HSE06 gives an N vacancy with added H near the interface of HfO2 on GaN(0001) (1.5 Å into the GaN from interface 1, the Ga face, (0001), of GaN against HfO2) (remark: one site in one model; the defect moves or rebonds away from this site; includes a wider rearrangement of the stack; its depth differs with its charge; not checked against measurements) a H trapping energy relative to the H interstitial 5.1 Å into GaN (positive = bound), EF = EC of GaN of 0.58 eV.